r2SCAN+rVV10 run on FeOBr (Pmmn, No. 59) finished: barrier to sliding = 4.41 meV/Å², barrier to sliding, at the harder gap if there are two = 4.41 meV/Å²
r2SCAN+rVV10 run on LaIrI (P-3m1, No. 164) finished: barrier to sliding = 1.29 meV/Å², barrier to sliding, at the harder gap if there are two = 1.29 meV/Å²
rev-vdW-DF2 run on Tl2HgO2 (Pbam, No. 55) finished: barrier to sliding = 3.26 meV/Å², barrier to sliding, at the harder gap if there are two = 3.26 meV/Å²
r2SCAN+rVV10 run on 3R-Lu2CCl2 finished: barrier to sliding = 1.12 meV/Å², barrier to sliding, at the harder gap if there are two = 1.12 meV/Å²
r2SCAN+rVV10 run on brucite Mg(OH)2 (P-3m1, No. 164) finished: barrier to sliding = 11.37 meV/Å², barrier to sliding, at the harder gap if there are two = 11.37 meV/Å²